First-principles data

According to LDA, ordered In0.75Ga0.25N in P3m1, #156 (remark: doubtful: the gap is so narrow that the bands may be crossed or inverted) has a computed bandgap energy of 0.0 eV.

At the PBEsol level, the Co-Ni-Pt compound Co5Ni3Pt2 in Amm2, #38 shows a volume per atom of 12 Å³ per atom.

According to PET-OMat-S (machine-learned potential), the Nb-Mo-Co compound Nb5MoCo4 in P4/mmm, #123 (remark: doubtful: it relaxed to a cell whose proportions differ from the given one's by over 8%) has a volume per atom of 15 Å³ per atom.

At the r²SCAN+D3(BJ) level, ScSe3Si in R-3, #148 (+4.5% biaxial strain in the (0001) plane) shows a volume per atom of 26 Å³ per atom.

According to rVV10, C5H3Br2N in Fmm2 (remark: without LO-TO splitting) has a highest-frequency Γ mode without LO–TO splitting of 3133 cm⁻¹.

According to LDA, Pb3SnMgTe5 (lead tin magnesium telluride) in R3m, #160 (-2% uniaxial strain along [11-20]) has a computed bandgap energy of 0.4 eV.

According to r²SCAN, Pb3SnHg2Te6 (lead tin mercury telluride) in P3m1, #156 (remark: doubtful: it includes the strain energy of another functional's geometry) has a heat of formation of -0.3 eV per atom.

According to vdW-DF-C09, Se5Sn6Te in P-3m1, #164 has a computed bandgap energy of 0.0 eV.

At the r²SCAN+D3(BJ) level, the Ti-Rh compound Ti8Rh in I4/mmm, #139 shows a volume per atom of 16 Å³ per atom.

According to EAM (force field), the Au-Mg compound Au3Mg4 in I4/mmm, #139 (remark: doubtful: it relaxed to a cell whose proportions differ from the given one's by over 8%) has a frequency of the lowest Γ-point optical mode (negative values denote imaginary frequencies) of 60.03 cm⁻¹.

According to LDA, the Ru-Pt-Ni compound RuPt6Ni in P4/mmm, #123 has a net spin moment of 0.1 μB/atom.

At the rSCAN level, iron digermanide (FeGe2) in P42/mnm, #136 (remark: doubtful: the gap is so narrow that the bands may be inverted) shows a hole eff. mass (directional harmonic avg.) of 0.215 m₀.

According to LDA, FeCo5Li2 in I4/mmm (-2.4% uniaxial strain along [100]) has a net spin moment of 1.2 μB/atom.

At the PET-MAD-S 1.6 (machine-learned potential) level, ordered Sn1.5Si2.5C3 in R3m, #160 shows an elastic stiffness constant C11 of 159.1 GPa, an elastic stiffness constant C12 of 91.45 GPa, an elastic stiffness constant C13 of 27.43 GPa, an elastic stiffness constant C33 of 125.4 GPa and an elastic stiffness constant C44 of -120.2 GPa.

According to r²SCAN, LuNiSi (lutetium nickel silicide) in I41md, #109 has a heat of formation of -0.8 eV per atom.

At the rev-vdW-DF2 level, In4S2Se3Te in Pm, #6 shows a unit-cell edge length a of 7.011 Å, a lattice parameter b of 3.960 Å, a unit cell dimension c of 9.673 Å, a density of 5.492 g/cm^3, an avg. NN distance r_NN of 2.610 Å and a lattice parameter β (conventional cell) of 91.50 deg.

According to DSH, SrSO in Imm2 has a computed bandgap energy of 4.1 eV.

At the HSEsol level, Al3Au2GaMn2Rh4Ti4 in Fmm2, #42 shows a computed bandgap energy of 0.0 eV.

According to LDA, NbB in Pnma (remark: doubtful: it includes the strain energy of another functional's geometry) has a heat of formation of -0.8 eV per atom.

According to HSE06, the Al-Cu compound Al3Cu7 in Cm, #8 (on the lattice of Ni3Cu7) has a density of electronic states g(E) within roughly 0.2 eV on either side of the Fermi level of 0.231 states/eV per atom.

According to r²SCAN+rVV10, Rh4AgCu in Amm2 (on the lattice of Co4AgCu) has a density of electronic states g(E) within roughly 0.2 eV on either side of the Fermi level of 1.359 states/eV per atom.

At the PBEsol level, the Fe-Ni-Os-Ir compound Fe2Ni2OsIr7 in Cmm2, #35 shows a density of 18.72 g/cm^3, an avg. NN distance r_NN of 2.545 Å, a unit-cell edge length a of 5.315 Å, a lattice parameter b of 15.69 Å, a unit cell dimension c of 7.511 Å and an average of the 12 shortest interatomic distances from the Os site of 2.659 Å.

At the WC level, LaPd4Al3 in C2/m (+2% biaxial strain in the (0001) plane) shows a computed bandgap energy of 0.0 eV.

According to PBEsol, UCoSb2 in P4/nmm (remark: not the ground state) has a computed bandgap energy of 0.0 eV.

At the HSE06 level, Na2MnTeO6 in R3 (spins alternating (10-10) planes) shows a maximum spin magnetic moment on a single atom of 2.957 μB.

At the PET-MAD-S 1.6 (machine-learned potential) level, AsBiFr3Na2Rb in P3m1, #156 (remark: without LO-TO splitting) shows a highest-frequency Γ mode without LO–TO splitting of 163 cm⁻¹.

At the r²SCAN+SOC level, Zr3NbMg2C2 (zirconium niobium magnesium carbide) in P-3m1, #164 (P3m1 order with 0% unlike pairs) shows a density of electronic states g(E) within roughly 0.4 eV on either side of the Fermi level of 0.641 states/eV per atom and a configurational energy relative to the ordered P3m1 structure containing 17% unlike pairs of 0.614 meV per atom.

According to PBEsol, the Ru-Ni compound Ru9Ni in P-6m2, #187 has a volume per atom of 13 Å³ per atom.

At the LDA level, Li2PbS2Se2Sn in P2, #3 (P2 order with 44% unlike pairs) (remark: doubtful: it includes the strain energy of another functional's geometry) shows an E − E(C2 ordering) of 3.094 meV per atom.

At the r²SCAN+SOC level, the Nb-Sn compound Nb5Sn in Cmmm, #65 shows a density of electronic states g(E) within roughly 0.2 eV on either side of the Fermi level of 0.800 states/eV per atom.

According to HSE06, Ta4Ga3Al in Pmm2 has a density of electronic states g(E) within roughly 0.2 eV on either side of the Fermi level of 0.198 states/eV per atom.

According to rev-vdW-DF2, Mo2STe3 in P-3m1 (P3m1 order with 14% unlike pairs) has a volume per atom of 23 Å³ per atom.